Crystal	System	Method	Substitution energy E_sub [eV]
rhombohedral double perovskite Ba2BiTaO6	Ir-for-Bi substitution, substitution level 1/4	PET-OMat-S (machine-learned potential)	2.68